DFT results

Compound & Space group & Functional & Remark & Pugh ratio (K/G) & Longitudinal wave speed c$_L$ [km s⁻¹] & Shear wave velocity [km s⁻¹] & Mean sound speed [km s⁻¹] & Debye temperature (Θ$_D$) [K] & Minimum lattice thermal conductivity [W/(m K)] \\
\hline
Ag5Al2 & C2/m & DFT-r2SCAN & metallic, and in good metals electrons carry most of the heat & 3.89 & 4.14 & 1.81 & 2.05 & 239 & 0.66 \\
C15 Os$_2$Ce & - & DFT-r2SCAN & metallic, and in good metals electrons carry most of the heat & 9.14 & 4.00 & 1.24 & 1.41 & 159 & 0.52 \\
Sr$_5$B$_3$O$_9$F & Pnma & DFT-r2SCAN & - & 2.10 & 5.30 & 2.86 & 3.19 & 395 & 1.1 \\
Rh2InGa & P4/mmm & DFT-r2SCAN & metallic, and in good metals electrons carry most of the heat & 2.51 & 5.16 & 2.63 & 2.95 & 356 & 0.95 \\